Simulation summary

When AlTi2Sc3Ge2 (space group Cmcm) is calculated with GGA-PBE, the energy of formation is -0.62 eV per atom.
When Ni4CoMn4Mg (space group Amm2) is calculated with r²SCAN, the energy of formation is -0.25 eV per atom.
We ran GGA-PBE on CsCl-type ZnTi and found that its energy of formation is -0.20 eV per atom.
We ran r²SCAN on GaAgLa2O6 (space group R-3) and found that its energy of formation is -2.36 eV per atom.